According to rev-vdW-DF2, oxygen adatom on CO-precovered rhodium (111) (5.7 × 10¹⁴ CO per cm²) (1.57 nm² cell) (remark: this method missed its lab check on clean surfaces; the clean surface's cell may differ in width) has an E_ads − E_ads(clean surface), positive if weaker of 0.21 eV. At the rev-vdW-DF2 level, Al(CH3)3 adsorbed on Al-terminated θ-CuAl2(001) precovered with 2.2 hfac per nm² (1.83 nm² cell, hfac: hexafluoroacetylacetonate) (remark: this method missed its lab check on clean surfaces; the layer rearranges into a lower form than its reference; the search may have missed a lower arrangement of the layer; the clean surface's cell may differ in width; it binds differently on the clean surface) shows an E_ads − E_ads(clean surface), positive if weaker of 0.39 eV.